Simulation summary

gaseous In(OiPr), name: isopropoxoindium by binary-encounter-Bethe (BEB) theory on Hartree-Fock orbitals with an ωB97M-V threshold (remark: not checked against measurements) => electron-impact total ionization cross section (TICS) at 70 eV 13.7 Å², electron-impact total ionization cross section (TICS) at 100 eV 13.5 Å², electron-impact total ionization cross section (TICS) at 200 eV 11.0 Å², electron-impact total ionization cross section (TICS) at 500 eV 6.68 Å², electron-impact total ionization cross section (TICS) at 1000 eV 4.12 Å²